Calculated properties

ωB97M-V/SMD//B3LYP-D4 with no outer waters run on SnF2(OH)⁻ (aq), trigonal pyramidal, S = 0 finished: Sn–F Wiberg bond index = 0.45, Wiberg index W_Sn–OH = 0.60
rev-vdW-DF2 run on AlMe adsorbed on bare Cu(111), molecular adsorption, coverage 1.14 nm⁻² finished: shortest Al-Cu bond length between adsorbate and surface = 2.42 Å
B2GP-PLYP-D3(BJ)//ωB97X-D3(BJ) run on the gas-phase dissociation Au(NH3) → Au + NH3 (remark: not checked against measurements) finished: D_0 = 0.52 eV
B2GP-PLYP-D3(BJ)//ωB97X-D3(BJ) run on the gas-phase dissociative electron attachment e⁻ + Si(O)MeF → Si(O)Me⁻ + F (remark: not checked against measurements) finished: thermochemical reaction threshold ΔE(0 K) = 4.57 eV
r2SCAN+rVV10 run on short-circuited Pt/BaTiO3/Pt heterostructure (tetragonal P4mm film, all layers (001)-oriented), 17 cation planes thick, ending in BaO, at -1% biaxial strain, fcc Pt strained to fit the film, abrupt single-domain model, planes counted from the interface that the polarization points away from (remark: not checked against measurements) finished: DOS at the Fermi level in cation layer 1 = 0.014 per eV per cation, DOS at the Fermi level in cation layer 2 = 0.020 per eV per cation, DOS at the Fermi level in cation layer 3 = 0.00026 per eV per cation, DOS at the Fermi level in cation layer 4 = 0.0014 per eV per cation, DOS at the Fermi level in cation layer 5 = 1e-05 per eV per cation, DOS at the Fermi level in cation layer 6 = 9.3e-05 per eV per cation
PBEsol + Boltzmann transport run on Ni2Ga3 (#164) (remark: the same calculation in r2SCAN missed its lab check) finished: electrical resistivity due to phonon scattering at 673 K, current along a = 15.0 μΩ·cm, electrical resistivity due to phonon scattering at 673 K, current along c = 21.7 μΩ·cm, average electrical resistivity over crystal directions at 673 K, phonon scattering only = 16.7 μΩ·cm
r2SCAN+rVV10 run on layered hexagonal (held flat) AlN with Mg on 4.17% of the cation sites and Sn on 4.17% of the cation sites, stress-free, one quasi-random Al44Mg2Sn2N48 cell finished: ECN of Al = 4.6, average bond distance of Al to its bonded neighbors = 1.948 Å, ECN of Mg = 4.8, average bond distance of Mg to its bonded neighbors = 2.076 Å, ECN of Sn = 4.9, average bond distance of Sn to its bonded neighbors = 2.068 Å
DFT (PBEsol) run on Sr-Hf co-doped wurtzite GaN with 25% Sr and 25% Hf on the cation sites, unstressed single-domain crystal, disorder represented by a single Ga24Sr12Hf12N48 quasirandom cell (remark: the same calculation in r2SCAN+rVV10 missed its lab check) finished: effective piezoelectric coefficient d33,f of a clamped film along c = 10.55 pm/V